formula & symmetry & method & remark & formation energy [eV/atom] \\
\hline
cubic RuPtPdCu intermetallic & F$\bar{4}$3m, cubic & DFT (LDA) & doubtful: it includes the strain energy of another functional's geometry & 0.33 \\
CaIn2Bi & P4/mmm & PET-MAD-S 1.6 (machine-learned potential) & - & -0.45 \\
tetragonal PbGa$_2$ intermetallic & I4/mmm, tetragonal & BEEF-vdW & - & 0.05 \\
TlIrS2 & P63/mmc & DFT (LDA) & - & -0.50 \\
orthorhombic AgZn$_2$GaS$_4$ (silver zinc gallium sulfide) & Aem2, orthorhombic & DFT-r2SCAN & - & -0.78 \\
HfZrN2 & C2/m & DFT-r2SCAN & - & -2.00 \\
tetragonal ordered TiMnCoGa$_{0.5}$Al$_{0.5}$ & P$\bar{4}$m2, tetragonal & DFT-PBEsol & - & -0.43 \\
cubic Cu$_2$MnGa intermetallic & Fm$\bar{3}$m, cubic & DFT-PBEsol & - & -0.02 \\
orthorhombic Pt$_{10}$InPb intermetallic & Pmmm, orthorhombic & DFT-PBEsol & - & -0.12 \\
orthorhombic Rb$_2$PbSe$_2$ (rubidium lead selenide) & Ibam, orthorhombic & DFT-PBEsol & - & -0.84 \\
Fe9Al2Ga & P-3m1 & DFT-PBEsol & - & -0.16 \\
orthorhombic TaNb$_2$Cr$_2$N$_5$ (tantalum niobium chromium nitride) & Imm2, orthorhombic & MACE-MPA-0 (machine-learned potential) & - & -0.73 \\
tetragonal V$_2$RuNi$_3$ intermetallic & P4/mmm, tetragonal & PET-OMat-S (machine-learned potential) & - & -0.06 \\
trigonal MgZn$_5$Te$_6$ (magnesium zinc telluride) & P3m1, trigonal & DFT-r2SCAN & - & -0.63 \\
monoclinic In$_4$BAs$_3$Sb$_2$ & Cm, monoclinic & DFT-PBEsol & - & 0.01 \\
trigonal NbVSi$_3$C$_5$ & P3m1, trigonal & vdW-DF-C09 & doubtful: it includes the strain energy of another functional's geometry & -0.02 \\